DFT results

Within r²SCAN, a 2D sheet of Sn2S3Te (remark: doubtful) is found to have an ionization potential of 5.87 eV.

Within r2SCAN+SOC, the (110) surface of Pt2YCa [P4/mmm, #123] (12.2-Å-thick slab) is found to have an E_vac − EF of 3.15 eV.

Within vdW-DF2, the (100) surface of BaCuSeF [P4/nmm] (8.3 Å film) is found to have an electron affinity of 2.62 eV.

The (110) surface of Pt5Co3 [P4/mmm, #123] (7.6-Å-thick slab) was studied in BEEF-vdW (remark: doubtful: it includes the strain energy of another functional's geometry), where its E_surf equals 2.07 J/m^2.